Calculated properties

We ran PBEsol on YZrSe3 (space group P21/m) and found that its K_0 is 75 GPa.
We ran PET-OMAD-S (machine-learned potential) on CaTiIr2Ge (space group I-4m2) and found that its K_0 is 138 GPa.
When Cr2Fe (space group Fmmm) is calculated with MEAM (force field), the K_0 is 187 GPa.
When ScCuSSe (space group C2/m) is calculated with PBEsol, the K_0 is 70 GPa.
When Fe2NiZnN (space group P4/mmm) is calculated with PBEsol, the K_0 is 197 GPa.
We ran PET-OMat-S (machine-learned potential) on Nb2Co7 (space group C2/m) (remark: doubtful) and found that its K_0 is 187 GPa.
We ran LDA on Nb3Ag (space group Fm-3m) and found that its K_0 is 192 GPa.
We ran PBEsol on MgSi2O5 (space group Cmcm) and found that its K_0 is 173 GPa.
We ran PBEsol on Pb5SnS4Se2 (space group P-3m1) and found that its K_0 is 58 GPa.
When Mg4TeSeCl4 (space group C2/m) is calculated with r²SCAN+D3(BJ), the K_0 is 31 GPa.
When NbNi2Al (space group P63/mmc) is calculated with PBEsol, the K_0 is 197 GPa.
When BaAuIn3 (space group I4mm) is calculated with MACE-MPA-0 (machine-learned potential), the K_0 is 38 GPa.
When BaPb3Ti2Nb2O12 (space group I4mm) is calculated with MACE-MPA-0 (machine-learned potential), the K_0 is 94 GPa.
When Cu2ZnHfS4 (space group P-42m) is calculated with LDA, the K_0 is 99 GPa.
We ran r2SCAN on NiPt2Ag5 (space group Cmmm) and found that its K_0 is 140 GPa.
When NbIr3 (space group R-3m) is calculated with PBEsol, the K_0 is 346 GPa.